Computed values

According to optB88-vdW//rev-vdW-DF2, the reaction RhCp(CO)2* → RhCp(CO)* + CO* on Rh(111) (remark: this method puts whole depositions too far uphill) has a surface reaction energy ΔE, each adsorbate in its own cell of -0.46 eV.